[DD-RSH-CAM] cubic ordered Mg0.125Zn0.875Se (F-43m), Pd(Mg) center, an ordered alloy: no-phonon line energy for hole trapping by the defect in charge state -1 = 1.67 eV, relaxation energy for hole capture in charge state -1 = 0.27 eV, average vibrational quantum for hole capture by a center of charge -1 = 24 meV, lower bound on the electron–phonon coupling strength (Huang–Rhys S) for hole capture at defect charge -1 = 11.4, classical NMP hole-capture barrier (initial charge state -1) = 1.78 eV, peak photon energy emitted if hole capture by the -1 charge state is radiative = 1.39 eV
[r2SCAN on r2SCAN+rVV10 geometries] monoclinic HfO2(-111) hydroxylated to 2.3 bridged and 2.3 terminal OH groups/nm², O atom (bonded to C and Ti, and to Hf of the surface; one of 3 alike) of intact adsorbed Ti(OMe)4, coverage 0.76 per nm² (remark: a bond of the surface opens): Q_Bader of O (ground state) = -1.20 e, atoms-in-molecules (AIM) charge on O with the core vacancy present and its charge counted = -0.73 e, increase in the adsorbate's Bader electron population with the core hole (an overestimate of the charge transfer) = 0.20, highest minus lowest initial-state O 1s core-level shift (CLS) among like atoms = 0.52 eV
[rev-vdW-DF2] AlCl3 adsorbed on Al-terminated RuAl(100) precovered with 2.5 Me-amd per nm², 1.61 nm² cell, Me-amd: N,N'-dimethylacetamidinate (remark: this method missed its lab check on clean surfaces; the layer rearranges into a higher form than its reference, and a lower one may exist; the clean surface's cell may differ in width): adsorption energy relative to that on the clean surface (positive = destabilized) = 0.15 eV
[HISS] N on Si's site near the interface of Si4O5N2 on Si(001), 3.9 Å into the Si from interface 1 (remark: one site in one model; the same calculation in HSE06 missed its lab check): ε(+1/0) − E_VBM, Si = 0.29 eV, ε(0/-1) − E_VBM, Si = 1.24 eV
[ωB97M-V//ωB97X-D3(BJ)] gas-phase oxidative addition Pt(acac)2 + CH3CH2I → Pt(C2H5)(acac)2I, acac: acetylacetonate (remark: this method missed its lab check on activation energies; backside and radical paths weren't searched): Δ‡H at 298 K (singlet PES, referenced to separated reactants) = 173.8 kJ mol⁻¹
[RPBE//r2SCAN+rVV10] initially bare NiAl(110), after adsorbing 4.3 N per nm², reaction 1/2 N2(g) → N(surface), 0.92 nm² cell (remark: r2SCAN+rVV10 missed its lab check; a rebuilt layer, which a real surface needn't reach): mean ΔE_rxn from zero up to this coverage = 0.22 eV, ΔE_r averaged over the coverage interval starting at 1.1 nm⁻² and ending at this coverage = 0.23 eV
[LAK on r2SCAN geometries] amorphous InGaO_x (In/Ga = 3/1), In atom (with a share of the trapped electrons; neighbours O at 2.09, 2.15 and 2.32 Å; nearest metal In at 2.85 Å; 3.81 Å from the defect) at interstitial H (charge -1; as a hydroxyl; nearest metals In at 2.5 Å, In at 2.5 Å, In at 2.6 Å, In at 2.8 Å and In at 3.2 Å) (remark: such values missed their lab check, which had only other elements; a learned potential made the glass; metals trap two of the electrons, and in HSE06 such forms are almost never as stable as charge +1; includes a lasting rearrangement of the glass): ¹¹⁵In quadrupolar coupling constant C_Q = 352 MHz, asymmetry η_Q of the quadrupole coupling tensor = 0.15
[LAK on r2SCAN geometries] amorphous mixed oxide of indium, gallium and zinc in the atomic proportions 2:1:3, O atom (bonded to 1 In and 3 Zn; 3.38 Å from the defect) at an O vacancy holding one H (charge -1; as H on metal; the missing O was bonded to 2 In and 2 Zn; nearest metals Zn at 1.7 Å, In at 1.8 Å, Zn at 2.0 Å, In at 2.4 Å and In at 3.5 Å) (remark: such values missed their lab check; a learned potential made the glass; it may ionize in a larger cell; metals trap two of the electrons, and in HSE06 such forms are almost never as stable as charge +1; the sign means little, as η is near 1): electric quadrupole coupling constant C_Q of the O-17 nucleus = -2.54 MHz
[finite-field PBEsol] α-cristobalite SiO2(101) with a single-silanol density of 4.9 nm⁻², those unreacted O-H bonds that were held in place (4 per cell) around the step Hf-O-H* + SiH(NMe2)3 → Hf-O-SiH(NMe2)2* + HNMe2 (earlier: HfCl4 binds at O-H and loses Cl as HCl, then H2O replaces the grafted group's Cl with OH, releasing HCl (three times)), 1.6 nm² cell (remark: not checked against measurements; the product may have lower forms; each bond is taken as a local mode): total integrated IR intensity of their stretching bands after the step (out-of-plane polarization) = 31 km/mol
[rev-vdW-DF2] pristine (100) face of MgO, ordered monolayer of the amine C4H11N (R-NH2 → RNH2*, R = butyl), 3.79 molecules per nm², 1 per cell: number of gauche defects in the chains = 0 per cell, average number of bonds to the surface = 1 per molecule, N_ads–Mg_surf bond distance = 2.29 Å
[optB88-vdW//rev-vdW-DF2] H2O* on Rh(100) (remark: the same calculation in rev-vdW-DF2 missed its lab check on binding energies): G_ads (harmonic), 10 Pa, 200 °C = 0.50 eV, G_ads (harmonic), 10 Pa, 300 °C = 0.70 eV, G_ads (harmonic), 10 Pa, 400 °C = 0.89 eV
[rev-vdW-DF2//r2SCAN+rVV10] otherwise bare GaP(110), reaction CH3* → CH3(g) (desorption of a radical) at a surface Ga atom, a neighbouring P bears nothing, 1.25 nm² cell (remark: not checked against measurements): E_des = 1.34 eV